With LAK + Boltzmann transport with a constant mean free path, we obtain for C14 HfAl2 in P63/mmc (r2SCAN structure) (remark: the same calculation in r2SCAN missed its lab check) an effective carrier density derived from the magnitude of the averaged Hall coefficient at 295 K of 1.83 ×10²² cm⁻³ and a Hall mobility per nm of mean free path at 295 K of 0.852 cm2/V·s.
With r2SCAN+rVV10, we obtain for a freestanding 10-cation-layer (010) slab cleaved from bulk C2/m β-Ga2O3 (planes indexed using lattice constants 12.2, 3.0, 5.8 Å, after adsorption of 7 H2O on each face of the 69 Å² cell) (remark: not checked against measurements) a layer-resolved ECoN averaged over both slab faces, cation layer 1 from the surface of 4.9, a layer-resolved ECoN averaged over both slab faces, cation layer 2 from the surface of 4.9, a layer-resolved ECoN averaged over both slab faces, cation layer 3 from the surface of 4.9, a layer-resolved ECoN averaged over both slab faces, cation layer 4 from the surface of 4.9 and a layer-resolved ECoN averaged over both slab faces, cation layer 5 from the surface of 4.9.
With B2GP-PLYP-D3(BJ)//ωB97X-D3(BJ), we obtain for the TiO + Cl⁺ + 2e⁻ channel in the electron ionization of gas-phase TiOCl (remark: not checked against measurements) a 0 K thermochemical threshold energy of 17.46 eV.
Calculations on the gas-phase ion-pair formation e⁻ + S(OH)(OEt) → S(OH)⁻ + OEt⁺ (rearranged) + e⁻ with B2GP-PLYP-D3(BJ)//ωB97X-D3(BJ) (remark: not checked against measurements) yield a 0 K thermochemical threshold energy of 7.45 eV.
With r²SCAN, we obtain for slip by 1/3[2-1-10] on (0001) in SiC in P63mc (4H polytype, in the shuffle set, with 2×10²⁰ free electrons per cm³) a magnitude of the slip vector of 3.078 Å.
With rev-vdW-DF2, we obtain for CH3CHO* on mixed Ru/Si-terminated RuSi(110) (CsCl structure) a ΔE_ZPE,ads of 0.06 eV, a net QTAIM charge on the adsorbate of -0.94 e, a work function change upon adsorption at one adsorbate per 0.97 nm² of -0.05 eV and a largest harmonic frequency of the adsorbed species of 3014 1/cm.
With ωB97M-V//ωB97X-D3(BJ), we obtain for the gas-phase dissociation OCH3⁻ → HCHO + H⁻ (parent molecule: methoxy radical) (remark: not checked against measurements) an E_diss at 0 K of 1.65 eV.
With r2SCAN+rVV10, we obtain for the reaction O-[C3H9Si]* + Ir(acac)3 → O-Ir(acac)2* + [C3H9Si]acac (Ir(acac)3 = tris(acetylacetonato)iridium) at a full inhibitor layer of (dimethylamino)trimethylsilane (bound by SiMe3(NMe2) + H* → SiC3H9* + C2H7N; 0.7 per nm²) on methylated amorphous SiO2 (a model of SiOCH), with 2.8 Si-CH3 and 1.4 OH per nm² (1.45 nm² cell) (remark: not checked against measurements; from a constrained structure, not a true saddle; one patch of a glass that a learned potential made; the slab may have a lower form) a transition-state energy relative to the separated reactants of 3.15 eV.
Calculations on gaseous [VI4]2 with ωB97M-V//PBE0-D3(BJ) (remark: a ground state's spin is unsure) yield a ground-state multiplicity of 3.
Calculations on F on P's site in zinc-blende GaP in F-43m (charge +2, F relaxed off the site) with HSE yield a F–Ga distance for the 2 nearest Ga atoms among the neighbors of F and of its initial site of 2.06 Å, a F–Ga bond-stretching force constant k (2 closest Ga among the neighbours of F and of its original site) of 1.3 eV/Å², a F–Ga distance (3rd to 4th nearest Ga among the neighbors of F and of its initial site) of 3.29 Å and a stretching constant k(F–Ga) for the 3rd–4th nearest Ga among atoms neighboring F or its starting site of -0.5 eV/Å².
With r2SCAN with a full core hole, we obtain for an O atom (neighbours Ga at 1.95 Å (which has 5 O), Zn at 2.06 Å (4 O), In at 2.12 Å (5 O), In at 2.29 Å (5 O); 1.58 Å from the defect) at an O vacancy (charge +2; the missing O was bonded to 1 In, 1 Ga and 2 Zn; nearest metals Ga at 2.0 Å, Zn at 2.1 Å, Zn at 2.2 Å, In at 2.4 Å and Ga at 3.5 Å) in amorphous InGaZnO4 (remark: such values missed their lab check; a learned potential made the glass) a change in oxygen K-edge X-ray absorption onset energy from that of the same atom without the defect of 0.69 eV and a shift of the intensity-weighted mean energy of the O K-edge absorption vs. the same atom with the defect absent of 0.27 eV.
With GGA-PBEsol, we obtain for perovskite SrTiO3 with 1 Hf for Ti in 8 formula units (stress-free, space group R3, pseudocubic axes a ≤ b ≤ c) (remark: the same calculation in r2SCAN+rVV10 missed its lab check; the cell is polar, so this may be a frozen ferroelectric's response; omits the quantum motion that keeps real SrTiO3 non-polar) a frequency of the soft mode polarized along a of 147 1/cm, a soft-mode frequency (E ∥ b) of 147 1/cm, a soft-mode frequency ωs in the c direction of 147 1/cm, a proportion of the ionic dielectric response along a arising from the soft phonon of 0.18, a ratio of the soft-mode dielectric strength to the ionic permittivity along b of 0.18 and a ratio of the soft-mode dielectric strength to the ionic permittivity along c of 0.18.
With rev-vdW-DF2, we obtain for dissociation of cyclic CH(SiI)CHCHCHCH* into (Cp)* + SiI* on Si-terminated CoSi2(111) (remark: this method missed its lab check) a forward barrier Ea,fwd, referenced to the adsorbed reactant of 0.55 eV.
Calculations on SiMe3Cl adsorbed on aminated monoclinic HfO2(001), with 3.8 bridging NH2 and 3.8 bridging OH per nm² (associative (non-dissociative) adsorption at 0.95 nm⁻²) with RPA+rSE@PBEsol//r2SCAN+rVV10 (remark: not checked against measurements; the surface is metastable, as it has a lower form; at best metastable, as a reacted form is lower in r2SCAN+rVV10) yield an E_slab+ads − E_slab − E_ads,free of -0.49 eV.
With PBE0-D3(BJ)/SMD//B3LYP-D4 with no outer waters, we obtain for [WO2F4]²⁻(aq) + HF(aq) ⇌ [WOF5(OH)]²⁻(aq) (remark: not checked against measurements, and ωB97M-V/SMD's mean absolute error on binding constants is 8.1 log units) a log K value for the reaction at 25 °C of -7.6.
With transition-state theory on rev-vdW-DF2//r2SCAN+rVV10, we obtain for the reaction [C6H13S]* + Hf(NMe2)4 → NMe2* + [C6H13S]Hf(NMe2)3 (Hf(NMe2)4 = tetrakis(dimethylamido)hafnium) at a full inhibitor layer of hexanethiol (bound by HexSH → C6H13S* + ½ H2; 5.7 per nm²) on bare Ru(0001) (1.57 nm² cell, gas at 10 Pa) (remark: not checked against measurements; from a constrained structure, not a true saddle; with estimated vibrations) a log10 of the rate constant from the adsorbed state in s⁻¹ at 250 °C of -65.8.
With PBEsol ΔSCF on r2SCAN geometries, we obtain for gallium incorporated on the phosphorus sublattice in zincblende InP in F-43m (charge -2, atom: In with 1 Ga at 2.50 Å and 3 P at 2.60 Å, 2.5 Å from the defect) (remark: such values missed their lab check, which had only other elements; one k-point can split like atoms by about 0.3 eV) an In 3d core-level shift relative to the perfect crystal of -1.07 eV.
With GGA-PBEsol, we obtain for the band of the less bonded N-H stretch of hydrogen-bonded NH2 bonded to Al (3 modes per cell) on AlN(0001), with NH2 on three in four of the top Al atoms and NH3 on the rest (1.0 nm² cell) (remark: not checked against measurements; the slab has an unscreened polarization field) a surface-normal component of the infrared intensity per cell of 0.0 km/mol.
With r2SCAN with HSE06 band edges, we obtain for zinc at a substitutional site in cubic diamond (C) (best-case growth conditions for incorporation, μ_Zn = 0 eV and μ_C = 0.12 eV with the elemental standard states as zero) (remark: not converged with the cell's size; not checked against measurements) an E_form at the VBM (q = +2) of 8.84 eV, an E_form at the VBM (q = +1) of 8.82 eV, an E_form at the VBM (q = 0) of 9.98 eV, an E_form at the VBM (q = -1) of 12.08 eV and a defect formation enthalpy with the Fermi energy at midgap of 9.43 eV.
Calculations on N2H4 adsorbate on a clean Cu2O(111) substrate (associative (non-dissociative) adsorption at 0.81 nm⁻²) with rev-vdW-DF2//r2SCAN+rVV10 yield an E_slab+ads − E_slab − E_ads,free of -1.64 eV.
Calculations on N on O's site in amorphous In-Ga-Zn oxide (In:Ga:Zn = 2:3:1) (at an O site originally bonded to Ga at 1.86 Å, In at 2.05 Å, Ga at 2.23 Å, Fermi level at the conduction band minimum, against ½N2 and ½O2) with r²SCAN (remark: a learned potential made the glass; not checked against measurements, and a related check on crystals missed; a single hole may be bound too weakly; one site in one model; may include the glass's own relaxation) yield an E_f (q = 0) of 4.45 eV.
Calculations on the reaction Cu(dmap)2* → Cu(CH3N(CH3)CH2CH(CH2)O)(dmap)* + H* on Al-terminated θ-CuAl2(001) (dmap: 1-dimethylamino-2-propoxide) with r2SCAN+rVV10//rev-vdW-DF2 (remark: this method puts whole depositions too far uphill; a bond is so stretched that an adsorbate may be little more than its pieces) yield an energy of reaction with all species adsorbed separately of 0.26 eV.
With PBE0-D3(BJ)//ωB97X-D3(BJ), we obtain for the gas-phase dissociative ionization e⁻ + HNMe2 → CH2NHMe⁺ + H + 2 e⁻ (parent molecule: dimethylamine) a 0 K thermochemical threshold energy of 9.66 eV.
With ωB97M-V without VV10//ωB97X-D3(BJ), we obtain for gaseous AlCl2(OH2) (name: aquadichloroaluminium) a μ_tot of 4.00 D.